Simulation summary

* cadmium germanium nitride (P3m1, no. 156): PBEsol a 3.279 Å, c lattice constant 5.776 Å, D_calc 6.577 g cm⁻³, average nearest-neighbor distance 1.924 Å